Simulation summary

Crystal; Case; Functional; Remark; ¹⁷O quadrupolar coupling constant C_Q [MHz]
amorphous In-Ga oxide (In:Ga = 2:1); "O atom (bonded to 2 In and 2 Ga; 2.43 Å from the defect) at interstitial H (charge +1; as a hydroxyl; nearest metals In at 2.5 Å, In at 2.6 Å, In at 2.8 Å, Ga at 2.8 Å and In at 3.1 Å)"; HSE06 on r2SCAN geometries; "such values missed their lab check; a learned potential made the glass"; -2.33